First-principles data

With DFT (r2SCAN), we obtain for a self-supporting film (orientation (111), thickness 0.71 nm) of scandium trialuminide (Pm-3m, no. 221) (3 atomic layers, with 3.5 N atoms/nm² adsorbed in an ordered layer on the top face, 300 K, current along [1-21]) (remark: not checked against measurements; for the clean film: very sensitive to the Fermi level) a ballistic conductance normalised by that of the bare film for the same transport direction of 1.72. Calculations on a self-supporting film (orientation (0001), thickness 1.3 nm) of tantalum nitride (P-6m2, no. 187) (9 atomic layers, both faces Ta-terminated, with 6.7 N atoms/nm² adsorbed in an ordered layer on the top face, 300 K, current along [1-100]) with PBEsol + non-self-consistent spin-orbit coupling on rescaled r2SCAN geometries (remark: not checked against measurements; a slightly lower magnetic state may exist; for the clean film: functionals differ widely on its moments) yield a ballistic conductance normalised by that of the bare film for the same transport direction of 0.859.